{"formula": "melt-quenched amorphous InGaZnO₄ (quench rate 270 K/ps)", "case": "O vacancy holding one H (charge 0; as H on metal; the missing O was bonded to 2 In and 1 Ga; nearest metals Ga at 1.9 Å, In at 2.3 Å, Zn at 2.7 Å, In at 2.7 Å and In at 3.6 Å)", "xc": "r²SCAN", "remark": "not checked against measurements; a learned potential made the glass; it may ionize in a larger cell; this form is never the stable one in HSE06", "standard deviation of the full EPR spectrum due to In, Ga and H hyperfine splittings [mT]": 165.9, "RMS field spread σB of the whole In, Ga and H EPR hyperfine pattern about its center of gravity (largest single-nucleus contribution excluded) [mT]": 28.2, "spin-density participation ratio normalised to a cell of about 170 atoms": 0.020}